Simulation summary

| Formula | System | Method | Remark | Result |
|---|---|---|---|---|
| polar orthorhombic (Pca21) HfO2 with Ba on 3.12% of the cation sites and compensating vacancies on 1.56% of the O sites | (001) film at +1% biaxial strain, one quasi-random Hf31BaO63 cell | r2SCAN+rVV10 | - | Bader charge of Ba (average) 1.53 e; Bader charge of Hf (average) 2.73 e; Bader charge of O (average) -1.37 e |
| tetragonal P42/nmc ZrO2 with Ba substituting 3.12% of the cation sites and charge-compensating vacancies on 1.56% of the O sites | film constrained in plane to the (111) net of the polar phase, biaxially strained by -2%, own lowest-energy orientation, alloy modeled by one Zr31BaO63 SQS | r2SCAN+rVV10 | the tetragonal cell is distorted, and is tetragonal only on average | Bader charge of Ba (average) 1.53 e; Bader charge of Zr (average) 2.69 e; Bader charge of O (average) -1.35 e |